Calculated properties

formula, space group, theory, remark, excess enthalpy over a mechanical mixture of P4mm KNbO₃ and P4mm KTaO₃ [meV/atom]
NbTaK₂O₆, #107, SevenNet-l3i5 (machine-learned potential), doubtful: the cell and its end members may not have kept one structure, 2.326